1. τ-manganese aluminum [P4/mmm], As-for-Al substitution, 1/16 substitution: r²SCAN substitution energy E_sub 0.76 eV
2. CoNi3Cu2 [Pmn21], (100) surface, 3.7 Å film: HSE net spin moment 0.80 μB/atom
3. ZrGaSe [P4/nmm], (100)-oriented surface, slab thickness = 9.1 Å: GGA-PBEsol N(E) within ~0.2 eV of E_F 0.646 states/eV per atom
4. MgMnF4 [C2/c]: GGA-PBEsol G_Hill 35.92 GPa, VRH Young's modulus 94.35 GPa, largest on-site spin moment 4.358 μB, Poisson's ratio (Hill) 0.313, longitudinal sound speed in the polycrystalline material 5.929 km/s, S-wave velocity of the polycrystalline material 3.092 km/s
5. HfTaC2 [R-3m], W substituting for Ta, 1 in 7: DFT-LDA (remark: doubtful: it includes the strain energy of another functional's geometry) substitution energy E_sub 1.48 eV
6. triclinic CaGe2O5, Na-for-Ge substitution (site 1 of 3), 1/8 substitution: GGA-PBEsol total magnetization of the cell 3 μB
7. Sr2Pt4Zn3Al [P-4m2], Cu substituting for Pt (site 2 of 3), 25% Cu: r²SCAN length of lattice vector a 4.303 angstrom, lattice parameter c 10.45 angstrom, average distance from the impurity site to the 4 nearest atoms 2.512 angstrom, change in average atomic volume -0.173 %
8. RbScTe2 [P63/mmc], neutral Rb interstitial, 32-atom cell, from the pure elements: GGA-PBEsol defect formation enthalpy ΔH_f 1.33 eV
9. TaNbMo4P6 [P-6m2], neutral missing Mo atom (site 1 of 2), cell size N_atoms = 48: r²SCAN mean outward relaxation of the nearest neighbours around the defect -0.062 angstrom, largest displacement magnitude among host-lattice atoms 0.075 angstrom
10. InGaAl3P5 [Cm], neutral P vacancy (site 2 of 5), 30-atom cell, from the pure elements: r²SCAN defect formation enthalpy ΔH_f 4.73 eV
11. MoAl4 [Cm], Cd-for-Mo substitution (10-fold site), 1/6 substitution: GGA-PBEsol substitution energy E_sub 2.52 eV
12. Ag11AuSn4 [Pmmm], intermediate pair: r²SCAN+D3(BJ) N(E) within ~0.4 eV of E_F 0.276 states/eV per atom